crystal & symmetry & system & method & remark & result \\
\hline
4H-carborundum & - & Ti–N complex (Ti$_{\mathrm{Si}}$–N$_{\mathrm{C}}$), 4H polytype, charge +1, on the C site with 4 Si at 1.88 to 1.90 Å and the Si site with 4 C at 1.88 to 1.89 Å, atom: Ti with 3 C at 1.98 to 2.01 Å and 1 N at 2.03 Å, part of the defect & r2SCAN ΔSCF & such values missed their lab check, which had only other elements & ΔE$_B$(Ti 2p) relative to Ti_Si (q = 0) 0.88 eV; initial-state term of ΔE$_B$(Ti 2p) (reference: Ti on the Si site, defect charge 0) 0.93 eV; Ti 2p XPS shift due to final-state effects (referenced to titanium substituting for silicon in the 0 charge state) -0.05 eV \\
monoclinic hafnium dioxide & - & Ti–C complex (Ti$_{\mathrm{Hf}}$–C$_{\mathrm{O}}$), charge +2, on the O site with 3 Hf at 2.04 to 2.14 Å, atom: Ti with 6 O at 1.95 to 2.32 Å and 1 C at 1.98 Å, part of the defect & r2SCAN ΔSCF & such values missed their lab check, which had only other elements & ΔE$_B$(Ti 2p) relative to Ti_Hf (q = 0) -1.01 eV; initial-state term of ΔE$_B$(Ti 2p) (reference: Ti on the Hf site, defect charge 0) -1.10 eV; Ti 2p XPS shift due to final-state effects (referenced to titanium substituting for hafnium in the 0 charge state) 0.09 eV \\
β-gallia & - & Ti–Ca complex (Ti$_{\mathrm{Ga}}$–Ca$_{\mathrm{Ga}}$), charge 0, on the Ga site with 6 O at 1.94 to 2.07 Å, atom: Ti with 6 O at 1.81 to 2.11 Å, part of the defect & PBEsol ΔSCF on r2SCAN geometries & such values missed their lab check, which had only other elements; less sure, as charge may have moved towards the hole & ΔE$_B$(Ti 2p) relative to Ti_Ga (q = +1) -0.54 eV \\
bixbyite indium sesquioxide & Ia-3, No. 206 & Ti–N complex (Ti$_{\mathrm{In}}$–N$_{\mathrm{O}}$), charge 0, on the In site with 6 O at 2.13 to 2.23 Å, atom: Ti with 1 N at 1.86 Å and 5 O at 2.00 to 2.32 Å, part of the defect & r2SCAN ΔSCF & such values missed their lab check, which had only other elements & ΔE$_B$(Ti 2p) relative to Ti_In (q = +1) -1.16 eV; initial-state term of ΔE$_B$(Ti 2p) (reference: Ti on the In site, defect charge +1) -1.10 eV; Ti 2p XPS shift due to final-state effects (referenced to titanium substituting for indium in the +1 charge state) -0.06 eV \\
HfZrO4 & Pc & N on O's site next to Ti on Hf's site, polar orthorhombic phase, Hf and Zr in alternate (001) planes, charge +1, on the O site with 2 Hf at 2.04 to 2.14 Å and 1 Zr at 2.17 Å, atom: Ti with 6 O at 1.92 to 2.18 Å and 1 N at 2.09 Å, part of the defect & HSE06 ΔSCF on r2SCAN geometries & such values missed their lab check, which had only other elements & ΔE$_B$(Ti 2p) relative to Ti_Hf (q = 0) -0.42 eV \\
o-Hf$_{0.5}$Zr$_{0.5}$O$_2$ layer with TiN(111) contacts on both sides and a surplus of 5.6 O atoms per nm² & - & Ti atom (bonded to 2 N at 2.11 Å, 3 O at 2.15 to 2.25 Å and 1 Ti at 2.89 Å; 2.0 Å from the defect's centre; in the electrode's outer plane that the polarization points towards) at an N vacancy (1.1 Å into the electrode from the electrode's outer plane that the polarization points towards) in a stack & r2SCAN ΔSCF & atoms' shifts narrowly missed their lab check; one small model of the interface; the oxide has a head-to-head domain wall & XPS binding-energy shift of Ti 2p from the same atom's defect-free value -0.33 eV \\
monoclinic HfO2(010) between TiN(001) electrodes with 7.5 more O per nm² & - & Ti atom (bonded to 4 O at 1.75 to 2.37 Å and 3 N at 2.13 to 2.39 Å; bonded to the added N; 0.9 Å outside the electrode's outer plane) at interstitial N (in the electrode's outer plane) in a stack & PBEsol ΔSCF on r2SCAN geometries & atoms' shifts narrowly missed their lab check; one small model of the interface; includes a wider rearrangement of the stack & XPS binding-energy shift of Ti 2p from the same atom's defect-free value -0.08 eV; Ti 2p chemical shift due to initial-state effects, relative to the same atom in the defect-free system -0.36 eV; Ti 2p chemical shift due to final-state effects, relative to the same atom in the defect-free system 0.28 eV \\